{"compound": "Cu2SiTe3", "space_group": "No. 9", "system": "zinc in an interstitial position", "method": "the study of a defect (r²SCAN+rVV10, against HSE06's band edges)", "ΔHf of the defect at EF = E_VBM + Eg/2 in its most favorable growth limit [eV]": 2.43, "interstitial formation energy at mid-gap (elemental reference) [eV]": 1.51}